SevenNet-0 (machine-learned potential) predicts that cadmium gallate (P-42m) (biaxial ε∥ = -1.2%, (001) plane) has a ΔE vs. the undeformed cell of 1.726 meV per atom and a direction-averaged in-plane stress σip (positive for tension) of -1.603 GPa.